r²SCAN+rVV10 gives Zr substituting for Ta in TaW3Mo2 (space group Cm) (25% Zr) (remark: doubtful: the average over energy may be far from the value at the Fermi level itself, and can even change the other way) a density of states within about 0.4 eV of the Fermi level of 0.418 states/eV per atom.
LDA gives CaSn3Ta4O14 (space group R-3m) (remark: doubtful: it includes the strain energy of another functional's geometry) an energy of mixing from Ca2Ta2O7 and Sn2Ta2O7 in the Fd-3m structure of -3.777 meV/atom.
r²SCAN+D3(BJ) gives a neutral P vacancy in In4N2PSb (space group P1) (32-atom cell) a density of states within about 0.4 eV of the Fermi level of 0.130 states/eV per atom.
GGA-PBE gives Pb_In in In1 N1 (doped with 5.56% lead) a calculated gap between filled and empty levels of 0.000 eV.